formula  case  method  remark  (0/-1) charge transition level above the a-InGaZn₄O₇ VBM [eV]
N replacing O near the interface of an amorphous Al₂O₃ layer on amorphous InGaZn₄O₇  6.4 Å into the amorphous InGaZn4O7 from interface 1  HSE06 hybrid DFT  one site in one model; a metastable level; the glass itself may hold the carrier; this method missed its lab check  0.92